Formula  Space group  Case  Method  Remark  Result
metal-insulator-metal stack (amorphous Al<sub>2</sub>O<sub>3</sub>, TiN(001) electrodes, O excess of 5.2 atoms/nm²)  -  Al atom (bonded to 5 O at 1.75 to 1.99 Å; 4.0 Å into the amorphous Al2O3 from the electrode's outer plane) in a stack  r²SCAN ΔSCF  atoms' shifts narrowly missed their lab check; one small model of the interface; the stack has a lower, rebuilt form; the shift's zero is unsure by a few tenths of an eV; the frozen core made Al's shifts 12% off in test molecules  core-level Al 2p binding-energy shift (relative to the mean line 3 to 5.5 Å from the metal in the amorphous Al2O3) -0.31 eV
Si (silicon)  -  defect pair of an Al substitutional and a Ge substitutional, charge -1, atom: Al with 3 Si at 2.41 Å and 1 Ge at 2.43 Å, part of the defect  PBEsol ΔSCF on r²SCAN geometries  such values missed their lab check, which had only other elements; one k-point can split like atoms by about 0.3 eV  core-level Al 2p binding-energy shift (relative to Al on Si's site at charge -1) 0.05 eV
Al2O3 on Al0.25Ga0.75N(0001)  -  Al atom (bonded to 1 O at 1.81 Å and 3 N at 1.89 to 1.91 Å; 0.8 Å into the Al0.25Ga0.75N from the interface at the Ga face (0001) of Al0.25Ga0.75N) in a stack  r²SCAN ΔSCF on HSE06 geometries  atoms' shifts narrowly missed their lab check; one small model of the interface; the glass has partly ordered; the frozen core made Al's shifts 12% off in test molecules  core-level Al 2p binding-energy shift (relative to the mean line inside the Al0.25Ga0.75N) 0.32 eV
ordered Hf<sub>0.5</sub>Zr<sub>0.5</sub>O<sub>2</sub>  Pc, No. 7  defect pair of Zr-site Al and an O vacancy, polar orthorhombic phase, Hf and Zr in alternate (001) planes, charge +1, on the O site with 2 Zr at 2.04 to 2.16 Å and 1 Hf at 2.13 Å, atom: Al with 5 O at 1.82 to 1.95 Å, part of the defect  HSE06 ΔSCF on r²SCAN geometries  such values missed their lab check, which had only other elements  core-level Al 2p binding-energy shift (relative to Al on Hf's site at charge -1) 0.21 eV
non-crystalline Al<sub>2</sub>O<sub>3</sub> layer over a non-crystalline Si<sub>3</sub>N<sub>4</sub> underlayer  -  Al atom (bonded to 2 N at 1.79 to 1.85 Å and 3 O at 1.82 to 1.99 Å; 1.3 Å into the amorphous Al2O3 from the interface) in a stack  r²SCAN ΔSCF on HSE06 geometries  atoms' shifts narrowly missed their lab check; one small model of the interface; the frozen core made Al's shifts 12% off in test molecules  core-level Al 2p binding-energy shift (relative to the mean line inside the amorphous Al2O3) -0.86 eV
Al<sub>2</sub>O<sub>3</sub> on indium-terminated (001) InAs  -  Al atom (bonded to 4 O at 1.75 to 1.77 Å; 1.9 Å into the amorphous Al2O3 from the interface) in a stack  r²SCAN ΔSCF on HSE06 geometries  atoms' shifts narrowly missed their lab check; one small model of the interface; the frozen core made Al's shifts 12% off in test molecules  core-level Al 2p binding-energy shift (relative to the mean line inside the amorphous Al2O3) -0.75 eV
alpha-alumina  -  Al-site Ca, charge -1, atom: Al with 6 O at 1.90 to 1.93 Å, 2.9 Å from the defect  r²SCAN ΔSCF  such values missed their lab check, which had only other elements  core-level Al 2p binding-energy shift (relative to the perfect crystal) -0.61 eV; initial-state part of the Al 2p shift (relative to the perfect crystal) -0.59 eV; final-state (screening) part of the Al 2p shift (relative to the perfect crystal) -0.02 eV
non-crystalline ZrO<sub>2</sub> layer over a non-crystalline Al<sub>2</sub>O<sub>3</sub> underlayer  -  Al atom (bonded to 4 O at 1.78 to 1.92 Å; 2.1 Å from the defect's centre; 0.1 Å into the amorphous Al2O3 from the interface) at an O vacancy (charge +2; 0.6 Å into the amorphous ZrO2 from the interface) in a stack  PBEsol ΔSCF on HSE06 geometries  atoms' shifts narrowly missed their lab check; one small model of the interface; includes a wider rearrangement of the stack; the frozen core made Al's shifts 12% off in test molecules  core-level Al 2p binding-energy shift (relative to the same atom without the defect) 0.79 eV; initial-state part of the Al 2p shift (relative to the same atom without the defect) 0.76 eV; final-state (screening) part of the Al 2p shift (relative to the same atom without the defect) 0.03 eV
amorphous HfO<sub>2</sub> layer between (001)-oriented Ti<sub>3</sub>AlC electrodes  -  Al atom (bonded to 12 Ti at 2.84 to 3.14 Å; 4.1 Å into the electrode from the electrode's outer plane) in a stack  PBEsol ΔSCF on r²SCAN geometries  atoms' shifts narrowly missed their lab check; one small model of the interface; the stack's own moments are left out; the frozen core made Al's shifts 12% off in test molecules  core-level Al 2p binding-energy shift (relative to the mean line inside the electrode) 0.00 eV; initial-state part of the Al 2p shift (relative to the mean line inside the electrode) 0.00 eV; final-state (screening) part of the Al 2p shift (relative to the mean line inside the electrode) 0.00 eV
AlN (aluminum nitride)  -  C interstitial, charge +2, atom: Al with 4 N at 1.87 to 2.18 Å, 1 C at 1.92 Å and 3 Al at 2.63 to 2.64 Å, 1.9 Å from the defect  HSE06 ΔSCF on r²SCAN geometries  such values missed their lab check, which had only other elements  core-level Al 2p binding-energy shift (relative to the perfect crystal) 1.11 eV
Ru(0001)/a-Al<sub>2</sub>O<sub>3</sub>/Ru(0001)  -  Al atom (bonded to 5 O at 1.80 to 1.91 Å; 3.9 Å into the amorphous Al2O3 from the electrode's outer plane) in a stack  LAK ΔSCF on r²SCAN geometries  atoms' shifts narrowly missed their lab check; one small model of the interface; the stack has a lower, rebuilt form; the shift's zero is unsure by a few tenths of an eV; the frozen core made Al's shifts 12% off in test molecules  core-level Al 2p binding-energy shift (relative to the mean line 3 to 5.5 Å from the metal in the amorphous Al2O3) -0.30 eV
Al<sub>2</sub>O<sub>3</sub> on In<sub>0.5</sub>Ga<sub>0.5</sub>As(001) (cation-term.)  -  Al atom (bonded to 4 O at 1.85 to 1.92 Å; 2.0 Å from the defect's centre; 4.6 Å into the amorphous Al2O3 from the interface) at an O vacancy (charge 0; 4.5 Å into the amorphous Al2O3 from the interface) in a stack  r²SCAN ΔSCF on HSE06 geometries  atoms' shifts narrowly missed their lab check; one small model of the interface; the alloy is an ordered stand-in; the frozen core made Al's shifts 12% off in test molecules  core-level Al 2p binding-energy shift (relative to the mean line inside the amorphous Al2O3 without the defect) -0.28 eV
Al<sub>2</sub>O<sub>3</sub> on gallium-terminated (001) GaSb  -  Al atom (bonded to 6 O at 1.89 to 2.09 Å; 2.3 Å into the amorphous Al2O3 from the interface) in a stack  HSE06 ΔSCF  atoms' shifts narrowly missed their lab check; one small model of the interface; the frozen core made Al's shifts 12% off in test molecules  core-level Al 2p binding-energy shift (relative to the mean line inside the amorphous Al2O3) -0.30 eV
wurtzite GaN  P63mc  Al on Ga's site next to interstitial F, charge +1, atom: Al with 1 F at 1.79 Å and 3 N at 1.85 to 1.87 Å, part of the defect  PBEsol ΔSCF on r²SCAN geometries  such values missed their lab check, which had only other elements  core-level Al 2p binding-energy shift (relative to Al on Ga's site at charge 0) 0.98 eV
amorphous Al2O3 on amorphous InGaZn4O7  -  Al atom (bonded to 4 O at 1.79 to 2.08 Å and 1 H at 1.79 Å; bonded to the added H; 0.3 Å into the amorphous InGaZn4O7 from the interface) at an O vacancy with added 2 H (charge +2; 1.2 Å into the amorphous Al2O3 from the interface) in a stack  HSE06 ΔSCF  atoms' shifts narrowly missed their lab check; one small model of the interface; includes a wider rearrangement of the stack; the frozen core made Al's shifts 12% off in test molecules; includes this model's interface dipole  core-level Al 2p binding-energy shift (relative to the mean line inside the amorphous Al2O3 without the defect) 0.89 eV
4H-SiC(0001) with an overlayer of Al<sub>2</sub>O<sub>3</sub>  -  Al atom (bonded to 4 O at 1.77 to 1.89 Å; 3.1 Å into the amorphous Al2O3 from the interface at the Si face (0001) of 4H-SiC) in a stack  PBEsol ΔSCF on HSE06 geometries  atoms' shifts narrowly missed their lab check; one small model of the interface; the frozen core made Al's shifts 12% off in test molecules  core-level Al 2p binding-energy shift (relative to the mean line inside the amorphous Al2O3) -0.41 eV; initial-state part of the Al 2p shift (relative to the mean line inside the amorphous Al2O3) -0.32 eV; final-state (screening) part of the Al 2p shift (relative to the mean line inside the amorphous Al2O3) -0.09 eV
Al<sub>2</sub>O<sub>3</sub>-on-GaN heterostructure with (0001) substrate orientation  -  Al atom (bonded to 3 O at 1.68 to 1.73 Å; 2.0 Å from the defect's centre; 4.6 Å into the amorphous Al2O3 from the interface at the Ga face (0001) of GaN) at an O vacancy (charge +2; 4.8 Å into the amorphous Al2O3 from the interface at the Ga face (0001) of GaN) in a stack  r²SCAN ΔSCF on HSE06 geometries  atoms' shifts narrowly missed their lab check; one small model of the interface; the glass has partly ordered; includes a wider rearrangement of the stack; the frozen core made Al's shifts 12% off in test molecules; not converged with the cell's size  core-level Al 2p binding-energy shift (relative to the same atom without the defect) 1.80 eV
monoclinic HfO2  P21/c  Al on Hf's site next to F on O's site, charge 0, on the O site with 3 Hf at 2.04 to 2.14 Å, atom: Al with 5 O at 1.84 to 2.02 Å and 1 F at 2.36 Å, part of the defect  r²SCAN ΔSCF  such values missed their lab check, which had only other elements  core-level Al 2p binding-energy shift (relative to Al on Hf's site at charge -1) 0.32 eV; initial-state part of the Al 2p shift (relative to Al on Hf's site at charge -1) 0.27 eV; final-state (screening) part of the Al 2p shift (relative to Al on Hf's site at charge -1) 0.05 eV
amorphous Al2O3 between W(110) electrodes with 6.2 more O per nm²  -  Al atom (bonded to 5 O at 1.82 to 2.02 Å; 4.6 Å into the amorphous Al2O3 from the electrode's outer plane) in a stack  LAK ΔSCF on r²SCAN geometries  atoms' shifts narrowly missed their lab check; one small model of the interface; the stack has a lower, rebuilt form; the shift's zero is unsure by a few tenths of an eV; the frozen core made Al's shifts 12% off in test molecules  core-level Al 2p binding-energy shift (relative to the mean line 3 to 5.5 Å from the metal in the amorphous Al2O3) 0.58 eV
Al<sub>2</sub>SiO<sub>5</sub>-on-GaN heterostructure with (0001) substrate orientation  -  Al atom (bonded to 3 O at 1.70 to 1.84 Å and 1 N at 1.86 Å; 0.8 Å into the amorphous Al2SiO5 from the interface at the N face (000-1) of GaN) in a stack  HSE06 ΔSCF  atoms' shifts narrowly missed their lab check; one small model of the interface; the frozen core made Al's shifts 12% off in test molecules  core-level Al 2p binding-energy shift (relative to the mean line inside the amorphous Al2SiO5) -0.88 eV
beta-silicon nitride  P6<sub>3</sub>/m, No. 176  defect pair of Si-site Al and Si on the N site, charge +2, on the N site with 3 Si at 1.73 Å, atom: Al with 4 N at 1.80 to 2.07 Å, part of the defect  PBEsol ΔSCF on r²SCAN geometries  such values missed their lab check, which had only other elements  core-level Al 2p binding-energy shift (relative to Al on Si's site at charge -1) 3.00 eV
InGaZnO4  P2/m  Al on Ga's site next to Sn on Ga's site, Ga and Zn ordered in rows, charge +1, atom: Al with 5 O at 1.80 to 2.09 Å, part of the defect  HSE06 ΔSCF on r²SCAN geometries  such values missed their lab check, which had only other elements  core-level Al 2p binding-energy shift (relative to Al on Ga's site at charge 0) 0.37 eV
rhombohedral lanthanum aluminate  R-3c, No. 167  H interstitial, charge -1, atom: Al with 6 O at 1.90 to 1.91 Å, 4.7 Å from the defect  r²SCAN ΔSCF  such values missed their lab check, which had only other elements  core-level Al 2p binding-energy shift (relative to the perfect crystal) -0.07 eV; initial-state part of the Al 2p shift (relative to the perfect crystal) -0.06 eV; final-state (screening) part of the Al 2p shift (relative to the perfect crystal) -0.01 eV
non-crystalline HfO<sub>2</sub> layer over a non-crystalline Al<sub>2</sub>O<sub>3</sub> underlayer  -  Al atom (bonded to 5 O at 1.79 to 2.19 Å; 1.7 Å from the defect's centre; 2.0 Å into the amorphous Al2O3 from the interface) at an O vacancy (charge +2; 0.3 Å into the amorphous Al2O3 from the interface) in a stack  HSE06 ΔSCF  atoms' shifts narrowly missed their lab check; one small model of the interface; includes a wider rearrangement of the stack; atoms move off their sites; the defect has rebonded away from its first site; the frozen core made Al's shifts 12% off in test molecules  core-level Al 2p binding-energy shift (relative to the mean line inside the amorphous Al2O3 without the defect) 0.64 eV